Nb2C (P-3m1) was studied in r²SCAN, where its mean Bader basin volume (Nb) equals 15.5 Å³ and its mean Bader basin volume (C) equals 11.3 Å³.
LuCo2Ge2 (I4/mmm) was studied in r²SCAN, where its mean Bader basin volume (Lu) equals 14.4 Å³, its mean Bader basin volume (Co) equals 13.3 Å³ and its mean Bader basin volume (Ge) equals 17.4 Å³.
Within r²SCAN, ScPd2Bi (Fm-3m) is found to have a mean Bader basin volume (Sc) of 11.2 Å³, a mean Bader basin volume (Pd) of 20.5 Å³ and a mean Bader basin volume (Bi) of 23.0 Å³.
Within r²SCAN, MgZr4S8 (C2/m) is found to have a mean Bader basin volume (Mg) of 5.8 Å³, a mean Bader basin volume (Zr) of 12.8 Å³ and a mean Bader basin volume (S) of 28.5 Å³.
Within r²SCAN, CaPt2Zn (R-3m) is found to have a mean Bader basin volume (Ca) of 13.2 Å³, a mean Bader basin volume (Pt) of 22.9 Å³ and a mean Bader basin volume (Zn) of 12.7 Å³.
Fr3AuSi4 (Pmmn) was studied in r²SCAN, where its mean Bader basin volume (Fr) equals 46.1 Å³, its mean Bader basin volume (Au) equals 31.2 Å³ and its mean Bader basin volume (Si) equals 31.5 Å³.
CsCuS6 (P-1) was studied in r²SCAN+rVV10, where its mean Bader basin volume (Cs) equals 35.9 Å³, its mean Bader basin volume (Cu) equals 14.0 Å³ and its mean Bader basin volume (S) equals 24.7 Å³.
Within r²SCAN, VCrRhIr (Pmmm) is found to have a mean Bader basin volume (V) of 9.3 Å³, a mean Bader basin volume (Cr) of 9.9 Å³, a mean Bader basin volume (Rh) of 16.2 Å³ and a mean Bader basin volume (Ir) of 18.7 Å³.
ScZrMo4 (F-43m) was studied in r²SCAN, where its mean Bader basin volume (Sc) equals 11.1 Å³, its mean Bader basin volume (Zr) equals 15.5 Å³ and its mean Bader basin volume (Mo) equals 20.6 Å³.
Within r²SCAN, MgPdCuAu (Pmmm) is found to have a mean Bader basin volume (Mg) of 5.3 Å³, a mean Bader basin volume (Pd) of 19.2 Å³, a mean Bader basin volume (Cu) of 13.2 Å³ and a mean Bader basin volume (Au) of 21.8 Å³.
Nb2PdSe6 (C2/m) was studied in r²SCAN+rVV10, where its mean Bader basin volume (Pd) equals 18.6 Å³, its mean Bader basin volume (Nb) equals 13.0 Å³ and its mean Bader basin volume (Se) equals 25.9 Å³.
Within r²SCAN, Pa2ScB6C3 (P6/mmm) is found to have a mean Bader basin volume (Pa) of 17.8 Å³, a mean Bader basin volume (Sc) of 9.4 Å³, a mean Bader basin volume (B) of 7.6 Å³ and a mean Bader basin volume (C) of 12.4 Å³.